formula	space group	system	theory	remark	result
Na3LuCl6	R3	neutral Na vacancy defect (site 3 of 3), cell size N_atoms = 30	DFT (r2SCAN)	-	total spin moment m_s of the cell 1 Bohr magnetons; maximum local spin moment 0.143 Bohr magnetons
BaMnGa3	P4/mmm	Ge on the Ga site, 1 of 18 replaced	hybrid DFT (HSE06)	doubtful	total spin moment m_s of the cell 0.250 Bohr magnetons; maximum local spin moment 3.154 Bohr magnetons
calcium titanate-type MgAl2O4	-	Pd on the Al site, 1 of 12 replaced	DFT (r2SCAN)	-	total spin moment m_s of the cell 1 Bohr magnetons; maximum local spin moment 0.601 Bohr magnetons
In4GaN5	I-4	C on the N site (next to 4 In), 1 of 15 replaced	SCAN+rVV10	doubtful: the moment doesn't fit the electron count, so bands are partly filled on this k-mesh	total spin moment m_s of the cell 0.854 Bohr magnetons; maximum local spin moment 0.208 Bohr magnetons
BaHf2O5	C2/m	H substituting for O (site 5 of 8), 1 in 30	DFT-PBEsol	doubtful	total spin moment m_s of the cell 0.327 Bohr magnetons; maximum local spin moment 0.029 Bohr magnetons
IrRhCoAl3	Pmm2	neutral Ir vacancy (next to 8 Al, 2 Co and 4 Ir), 48-atom cell	DFT-PBEsol	doubtful	total spin moment m_s of the cell 0.000 Bohr magnetons
NaBeAs	P63/mmc	Pb on the Na site, 1 of 8 replaced	DFT-PBEsol	doubtful	total spin moment m_s of the cell 0.368 Bohr magnetons; maximum local spin moment 0.034 Bohr magnetons
Zr3Ge2SiN8	Imm2	neutral N vacancy defect (next to 1 Ge and 3 Zr), cell size N_atoms = 28	DFT (LDA)	doubtful: the moment doesn't fit the electron count, so bands are partly filled on this k-mesh	total spin moment m_s of the cell 0.582 Bohr magnetons; maximum local spin moment 0.135 Bohr magnetons